We ran HSE on a Si dangling bond with two Si back bonds and one O back bond near the Si(001)/HfSiO4 interface after Cl addition (d = 0.7 Å into Si, interface 1: upper Si(001)/HfSiO4) (remark: one site in one model; the site was built around H, so may be tight; a lower structure may be missing; not checked against measurements) and found that its energy change on passivation, with atoms exchanged with Cl2 molecules and the Fermi level at the centre of the silicon band gap (negative if energy is released) is -2.56 eV and its reaction energy ΔE of defect + HCl → passivated defect + 1/2 H2 (Fermi level at Si midgap, negative when exothermic) is -1.59 eV. We ran HSE on an undercoordinated Si site (three C neighbors, one dangling bond) to which Cl has been added near the boundary between SiO2 and the polar planes of 4H-SiC (model 3) (0.7 Å from the SiO2/4H-SiC(0001) Si-face interface (interface 1), on the 4H-SiC side) (remark: one site in one model; the site was built around H, so may be tight; a lower structure may be missing; its depth differs with its charge; not checked against measurements) and found that its passivation energy E_pass vs. Cl2 molecules at EF = Ev + Eg/2 of 4H-SiC (exothermic if negative) is -3.07 eV and its defect passivation reaction energy from HCl evolving 1/2 H2, exothermic negative, EF at midgap of 4H-SiC is -2.09 eV.